First-principles data

3R-silver indium oxide, Se at the Ag position, substitution level 1/16
functional: LDA
remark: doubtful: the moment doesn't fit the electron count, so bands are partly filled on this k-mesh
net spin moment of the cell: 1.122 μB
largest spin moment on one atom: 0.313 μB

AgAu2RhSc4(10-10) [R-3m], thickness t = 5.4 Å
functional: r²SCAN
computed band gap: 0.00 eV

Sn5Ge3Si4 [Pm], In at the Sn position (site 5 of 5), substitution level 1/10
functional: r²SCAN+rVV10+SOC
density of states within about 0.4 eV of the Fermi level: 0.117 states/eV per atom

AlGaTi(001) [I41/amd], thickness t = 18.0 Å
functional: HSE
work function: 4.24 eV

ScLa3O6 [Amm2], Cl at the O position (next to 2 Sc), substitution level 1/18
functional: vdW-DF-cx
net spin moment of the cell: 1 μB
largest spin moment on one atom: 0.256 μB

ZrTiAs2 [P-3m1], (11-20) surface, 5.5 Å film
functional: SG4
remark: doubtful: it includes the strain energy of another functional's geometry
surface energy: 1.68 J/m²

Y3La3P2S4 [Cm]
functional: r²SCAN
volume: 24.0 Å³ per atom

AgRuScY(110) [P4mm], thickness t = 11.7 Å
functional: HSE
work function: 3.59 eV

Zn2MgCd3Se5Te [Cm]
functional: HSE
volume: 27.5 Å³ per atom

HgGeSb2(110) [I-42d], thickness t = 4.5 Å
functional: r²SCAN
electron affinity: 4.44 eV

TlBaO6I [P312], neutral Cu in an interstitial position, 27 atoms per supercell, pure elements as reference
functional: GGA-PBEsol
remark: doubtful: a label or description may not fit the structure that was computed
defect formation energy: 0.89 eV

NiV3 [Pm-3n]
functional: r²SCAN+rVV10
density of states within about 0.4 eV of the Fermi level: 1.259 states/eV per atom

FeMnBaAs2(100) [I-4m2], thickness t = 3.9 Å
functional: HSE03
remark: doubtful
work function: 4.07 eV

LiRh4GaO8 [F-43m], neutral Ga-on-Li antisite, 56-atom cell
functional: r²SCAN+rVV10
computed widest gap near the Fermi level: 0.939 eV
computed gap between filled and empty levels: 0.000 eV

Au2KAsSe4 [I222]
functional: r²SCAN+D3(BJ)
computed band gap: 0.71 eV

WNb2Se4S2 [Cm]
functional: rVV10
remark: doubtful: the cell and its end members may not have kept one structure
energy of mixing from Nb2WSe6 and Nb2WS6 in the C2/m structure: -7.745 meV/atom